Compound & Symmetry & Case & Functional & Result \\
\hline
CsCl-type HfRu & - & - & PBE & total magnetic moment per atom 0.00 Bohr magnetons per atom \\
monoclinic Li₅Cu₂O₄(O₂)₂ & Pm & - & PBE & total magnetic moment per atom 0.07 Bohr magnetons per atom \\
rhombohedral TlC₃F & R3̄m & - & r2SCAN+rVV10 & formation enthalpy -0.71 eV/atom \\
hexagonal CsMnCrBr₆ & P6₃/mmc & - & r2SCAN & calculated direct band gap 0.37 eV \\
tetragonal Li₂BaGeSe₄ & I4̄2m & - & r2SCAN+rVV10 & V/N 25.4 Å^3/atom \\
hexagonal Ti₃CoBe₂Al₃ & P6̄2m & - & r2SCAN & V/N 13.6 Å^3/atom \\
monoclinic LiVBr₄ & P2₁/c & - & r2SCAN+U+rVV10 & calculated direct band gap 1.16 eV \\
SnGe8Si & P1 & no spin & r2SCAN & V/N 23.6 Å^3/atom \\